Simulation summary

DFT (PBEsol) gives a (100)-oriented surface of BaMg2Si2 in I4/mmm, #139 (6.9 Å thick) a work function φ of 3.52 eV.
HSE06+D3(BJ) predicts that a neutral Se vacancy (next to 1 Sn and 2 Ta) in TaSn2S4Se2 in P1 (36-atom cell) has a DOS near E_F (about ±0.4 eV) of 0.156 states/eV per atom.
HSE06 hybrid DFT gives a (001)-oriented surface of Co8In in I4/mmm, #139 (7.1 Å thick) (remark: doubtful: it includes the strain energy of another functional's geometry) a γ_surf of 1.46 J/m^2.
HSE06 hybrid DFT gives WPd3 in I4/mmm, #139 (remark: doubtful: it includes the strain energy of another functional's geometry) an E_form of -0.04 eV per atom.
r2SCAN meta-GGA predicts that a (100)-oriented surface of BaCaCdSb2 in Cmc2_1, #36 (4.7 Å thick) has an ionisation energy of 4.08 eV.
rev-vdW-DF2 gives In2TeSe in P2/m a G_H of 11.70 GPa, a modulus of elasticity (Hill average) of 30.01 GPa, a maximum phonon frequency at Γ (simulation cell) of 206.4 cm^-1, an energy of mixing ΔE_mix (reference states: InTe and InSe, both in space group R-3m) of 8.14 meV atom⁻¹ and a Poisson's ratio ν_H in the Hill approximation of 0.282.
HISS+SOC predicts that a (11-20)-oriented surface of LaIrAl2 in R3m, #160 (4.4 Å thick) (remark: doubtful: it includes the strain energy of another functional's geometry) has a γ_surf of 1.42 J/m^2.
optB88-vdW gives Sr8Mg4In12Al15Cd in I-4m2, #119 a DOS near E_F (about ±0.4 eV) of 0.276 states/eV per atom.
PET-OMAD-S (machine-learned potential) predicts that Y2SeSTe in Imm2, #44 has a G_H of 23.89 GPa, a modulus of elasticity (Hill average) of 60.59 GPa, an energy of mixing ΔE_mix (reference states: Y2Se2Te and Y2S2Te, both in space group Immm) of 10.65 meV atom⁻¹, a Poisson's ratio ν_H in the Hill approximation of 0.268, a v_L (polycrystal) of 4.033 km s⁻¹ and a polycrystalline transverse sound velocity of 2.271 km s⁻¹.
PET-OMat-S (machine-learned potential) predicts that iron substituting for nickel in L12 Ni3Sn (substituted fraction x = 1/24) has a substitutional energy of 0.59 eV.
optB88-vdW gives a (100)-oriented surface of CaTl2I4 in C2/m, #12 (19.6 Å thick) (remark: doubtful: it includes the strain energy of another functional's geometry) a γ_surf of 0.17 J/m^2.
DFT (PBEsol) gives a (001)-oriented surface of ZrCo4P2 in P4_2/mnm, #136 (8.7 Å thick) a work function φ of 4.59 eV.
r2SCAN meta-GGA predicts that a (100)-oriented surface of Ba2GaAsP in Pmmn, #59 (8.6 Å thick) has a γ_surf of 0.33 J/m^2.
PET-OMAD-S (machine-learned potential) gives V3MoN4 in P-6m2, #187 a G_H of 238.1 GPa, a modulus of elasticity (Hill average) of 573.7 GPa, a second-order elastic constant C11 of 596.6 GPa, a second-order elastic constant C12 of 149.0 GPa, a second-order elastic constant C13 of 161.8 GPa and a second-order elastic constant C33 of 804.8 GPa.
DFT-LDA predicts that a neutral Ag-on-Zn antisite (site 2 of 3) in Ba2MgAg3Zn4 in P-4m2 (30-atom cell, from the pure elements) (remark: doubtful: it includes the strain energy of another functional's geometry) has a defect formation energy of -0.17 eV.
DFT (PBEsol) gives a (11-20)-oriented surface of iron in P6/mmm, #191 (3.8 Å thick) a γ_surf of 2.67 J/m^2. In the lab, Fe (phase not stated) shows a mean surface energy of 2 J/m² (at elevated temperature).